CuAl in Pm-3m | r2SCAN+rVV10 | current spin polarization P (majority minus minority) 0.00 % | root-mean-square Fermi speed ⟨v_F²⟩^(1/2) 9.92 10⁵ m/s | ωp,min over all directions 7.28 eV | resistivity–mean free path product 10.0 10⁻¹⁶ Ω m² | best-axis resistivity scaling figure of merit ρ0 × λ 10.0 10⁻¹⁶ Ω m² | product of bulk resistivity and mean free path along the least favourable axis 10.0 10⁻¹⁶ Ω m²
V7SbO20 in P4/n | r2SCAN+rVV10 | cell volume per atom 11.9 Å3/atom
KVCl6 in I-4, (100) surface | r2SCAN+rVV10 | VBM depth below vacuum 7.46 eV
RbCl in P6₃/mmc | HSE | calculated E_gap 5.87 eV; vs experimental value: RbCl (rocksalt, Fm-3m): band gap 8.2 eV (80 K, direct, Γ15(3/2)-Γ1 interband threshold, optical absorption)
B₃AsSe₂ in R3m | r2SCAN+rVV10 | cell volume per atom 15.4 Å3/atom
MgNbO₃ in R3c | r²SCAN | G 86 GPa | Young's modulus 222 GPa
Lu₄Mo₅Re₃ in R3̄m | r²SCAN | ρ_calc 12.97 g/cm3 | E_compound − E_competing phases 25 meV atom⁻¹ | cohesive energy (E_coh) 5.78 eV atom⁻¹ | electronic DOS g(EF) 0.66 per eV per atom
Hg₂Ni₃TeO₈ in R3̄m | r2SCAN+U (remark: without scattering by spins) | BTE-calculated LTC along the a axis at 300 K using r2SCAN+U 2.48 W m⁻¹ K⁻¹ | r2SCAN+U phonon thermal conductivity in the b direction at 300 K from the Boltzmann transport equation 2.48 W m⁻¹ K⁻¹ | κL along c at 300 K (r2SCAN+U, phonon BTE) 2.47 W m⁻¹ K⁻¹ | lattice thermal conductivity along the most conductive direction at 300 K (BTE, r2SCAN+U) 2.48 W m⁻¹ K⁻¹ | average κL at 300 K without isotope scattering (r2SCAN+U, phonon BTE) 2.50 W m⁻¹ K⁻¹